First-principles data

| Compound | Space group | measured | Theory | Result |
|---|---|---|---|---|
| tetragonal FeBi2O6 | No. 136 | - | r2SCAN+U | 2p-projected electron count per O site in the occupied bands 5.0; normalized first moment of the occupied O 2p projected density of states about EF -3.77 eV |
| orthorhombic AuPtCa2 | No. 38 | - | r2SCAN meta-GGA | density of states at the Fermi level with spin-orbit coupling 0.36 per eV per atom |
| tetragonal SnGa2Sc5 | No. 140 | - | r2SCAN meta-GGA | elastic constant C11 154 GPa; elastic constant C12 27.7 GPa; elastic constant C13 60.2 GPa; elastic constant C33 91.1 GPa; elastic constant C44 64.0 GPa; elastic constant C66 50.1 GPa |
| cubic PdFe4Nb | No. 216 | - | r2SCAN meta-GGA | fractional change in magnetic moment per fractional change in volume 0.87; bulk modulus B 180 GPa |
| monoclinic TlBS3 | No. 14 | - | r2SCAN meta-GGA | 6s-projected electron count per Tl site in the occupied bands 1.9; barycentre of the filled part of the Tl 6s band referenced to the valence band edge Ev -4.55 eV; 6p-projected electron count per Tl site in the occupied bands 0.8; 2p-projected electron count per B site in the occupied bands 2.3; 3p-projected electron count per S site in the occupied bands 4.3; barycentre of the filled part of the S 3p band referenced to the valence band edge Ev -3.38 eV |
| trigonal GaHgLiF6 | No. 163 | - | r2SCAN with spin–orbit coupling | valence-band spin splitting Δv 0.00 meV; k-linear spin-splitting coefficient of the valence band 0.00 eV Å; conduction-band spin splitting Δc 0.00 meV; SOC-induced spin-splitting parameter α (conduction band) 0.00 eV Å |
| hexagonal Al2Au3Ag3 | No. 189 | - | r2SCAN meta-GGA | ε″ (interband, 3 eV) 8.9; ε″ (interband, 5 eV) 4.0 |
| orthorhombic Pu2Rb2F7 | No. 65 | - | r2SCAN+U | magnetic moment per atom 1.00 μB per atom |
| monoclinic Al2RuLa8 | No. 12 | - | r2SCAN meta-GGA | elastic constant C44 13.7 GPa; elastic constant C55 18.1 GPa; elastic constant C66 22.6 GPa; elastic constant C15 -4.9 GPa; elastic constant C25 6.7 GPa; elastic constant C35 0.8 GPa |
| monoclinic Tc3Ca2O8 | No. 12 | - | HSE06 hybrid DFT | theoretical direct band gap 3.15 eV |
| MgHf2ZrN4 | Imma | - | r2SCAN meta-GGA | 5d-projected electron count per Hf site in the occupied bands 2.3; normalized first moment of the occupied Hf 5d projected density of states about EF -4.93 eV; 4d-projected electron count per Zr site in the occupied bands 2.4; normalized first moment of the occupied Zr 4d projected density of states about EF -4.39 eV; 2p-projected electron count per N site in the occupied bands 4.3; normalized first moment of the occupied N 2p projected density of states about EF -5.11 eV |
| tetragonal Rh2FeNp | No. 123 | - | r2SCAN meta-GGA | ρλ along the worst axis 10.9 ×10⁻¹⁶ Ω m²; degree of spin polarization of the current -3 % |
| monoclinic NiFe2 | No. 12 | - | r2SCAN meta-GGA | ρλ along the worst axis 10.4 ×10⁻¹⁶ Ω m²; degree of spin polarization of the current 80 % |
| monoclinic Pt4Sr3Si2 | No. 12 | - | r2SCAN meta-GGA | intensity reflection coefficient at 450 nm 44 %; intensity reflection coefficient at 550 nm 48 %; intensity reflection coefficient at 633 nm 46 %; intensity reflection coefficient at 650 nm 47 % |
| trigonal CoBiTlCl6 | No. 149 | - | r2SCAN+U+rVV10 | hole effective mass mh* in the (001) plane 1.4 m0; hole effective mass along [001] 0.65 m0 |
| C10H10Cl2Cr2N2O6 | P21/c | - | r2SCAN+rVV10 | ΔHf -0.55 eV per atom |
| orthorhombic NbTi2Ge6 | No. 21 | - | r2SCAN meta-GGA | absorption cross section per unit volume of a small sphere in water from 400 to 700 nm 9.5 μm²/μm³; absorption cross section per unit volume of a small sphere in water from 700 to 1350 nm 4.0 μm²/μm³ |
| GdAgSeS | P21 | - | r2SCAN meta-GGA | Weiss constant θ -4.2 K |
| VPd3Pt3 | P63/m | - | r2SCAN meta-GGA | density of states at the Fermi level with spin-orbit coupling 0.71 per eV per atom |
| orthorhombic CrGa2SbO8 | No. 65 | - | r2SCAN+U | magnitude of e²qQ/h at the Cr site 12.6 MHz; maximum chromium nuclear quadrupole resonance (NQR) frequency 6.28 MHz; Sb-site Vzz 10.3 ×10²¹ V/m²; EFG asymmetry parameter η at the Sb site 0.94; magnitude of e²qQ/h at the Sb site 135 MHz; maximum antimony nuclear quadrupole resonance (NQR) frequency 36.1 MHz |
| tetragonal ZnPtSc2 | No. 123 | - | r2SCAN meta-GGA | 3d-projected electron count per Sc site in the occupied bands 2.0; normalized first moment of the occupied Sc 3d projected density of states about EF -2.24 eV; 5d-projected electron count per Pt site in the occupied bands 9.0; normalized first moment of the occupied Pt 5d projected density of states about EF -3.82 eV; 3d-projected electron count per Zn site in the occupied bands 9.9; normalized first moment of the occupied Zn 3d projected density of states about EF -7.27 eV |
| Na2CaIrCl8 | P2/m | - | HSE06 hybrid DFT | largest unsigned sphere-projected magnetic moment among iridium sites 0.57 μ_B |
| Ag5AuSn2 | Pbam | - | r2SCAN meta-GGA | unscreened plasma frequency 7.10 eV; root-mean-square Fermi velocity 11.1 ×10⁵ m/s; figure of merit ρ0λ 11.2 ×10⁻¹⁶ Ω m²; lowest Drude plasma frequency 7.03 eV; ωp,max 7.20 eV; product of bulk resistivity and mean free path (ρ0λ) along the optimal axis 10.6 ×10⁻¹⁶ Ω m² |
| tetragonal CeBaNa2F8 | No. 119 | - | r2SCAN meta-GGA | ΔE_hull 28 meV per atom; cohesive energy per atom 4.98 eV per atom; crystal density 4.27 g/cc |
| trigonal MoW2Te4S2 | No. 156 | - | r2SCAN+rVV10 | minimum W–S interatomic distance 2.46 Å; minimum Mo–Te interatomic distance 2.70 Å; minimum W–Te interatomic distance 2.70 Å |
| ScMgIn | P63/mmc | - | r2SCAN meta-GGA | mean Bader charge on scandium atoms 1.27 e; mean Bader charge on magnesium atoms 1.42 e; mean Bader charge on indium atoms -2.69 e |
| ThCr2Si2-type Co2LaSi2 | - | - | r2SCAN meta-GGA | fractional change in magnetic moment per fractional change in volume 3.32; bulk modulus B 106 GPa |
| Zn2SiO4 | R-3 | band gap 5.4 eV (willemite) | HSE06 hybrid DFT | theoretical band gap 4.84 eV |
| Ag2TaNbO6 | P21212 | - | r2SCAN meta-GGA | average atomic basin volume of silver from Bader analysis 16.5 Å^3; average atomic basin volume of tantalum from Bader analysis 9.0 Å^3; average atomic basin volume of niobium from Bader analysis 8.9 Å^3; average atomic basin volume of oxygen from Bader analysis 11.8 Å^3 |
| trigonal PtAcBr | No. 164 | - | r2SCAN+rVV10 | hole effective mass mh* in the (001) plane 1.1 m0; hole effective mass along [001] 15 m0 |
| orthorhombic InMg2Ba8 | No. 71 | - | r2SCAN meta-GGA | volume per atom 48.3 Å3/atom |
| tetragonal Ta2NaRbO6 | No. 123 | - | r2SCAN meta-GGA | effective mass of electrons in the (001) plane 0.46 m0; conduction-band effective mass along c 0.48 m0 |